DFT results

K$_3$VSe$_4$ (potassium vanadium selenide) [I$\bar{4}$3m]
functional: HSE06
calculated minimum direct band gap: 2.025 eV

Ta-V-Mn compound TaVMn [Imma]
functional: r²SCAN+rVV10
formation energy: -0.2 eV atom⁻¹

BaSrCuAs$_2$ (barium strontium copper arsenide) [Cmc2$_1$]
functional: PBEsol
remark: without LO-TO splitting
highest optical phonon frequency at Γ: 201 1/cm

BaZnOSe [P6$_3$mc]
functional: r²SCAN+D3(BJ)
static dielectric constant: 11

cesium lithium tungstate (CsLiWO$_4$) [I$\bar{4}$]
functional: B3PW91
calculated energy gap: 6.7 eV

Ti-Ru-Pt-Ga compound Ti$_2$RuPtGa$_2$ [P$\bar{6}$m2]
functional: PBEsol
intrinsic resistivity at 300 K: 29 μΩ cm

Fe-Al compound Fe$_7$Al$_2$ [P$\bar{3}$m1], (0001)-plane biaxial strain: +2.4%
functional: r2SCAN
remark: without LO-TO splitting
highest optical phonon frequency at Γ: 341 1/cm

Y-Ag compound Y$_2$Ag$_3$ [I4/mmm]
functional: PET-MAD-S 1.6 (machine-learned potential)
mean atomic volume: 22 Å³/atom